Computed values

Task: estimate the DFT-PBE result for Cd2SeTe (space group R3m) ((0001)-plane biaxial strain: +1%).
Answer: volume 33.3 Å³/atom

Task: estimate the r²SCAN+D3(BJ) result for LiBeAs (space group P4/nmm) ((110) biaxial strain, ε∥ = +2.25%, ε⊥ = 0).
Answer: energy relative to the unstrained cell 5.397 meV/atom and mean in-plane stress, positive in tension 2.697 GPa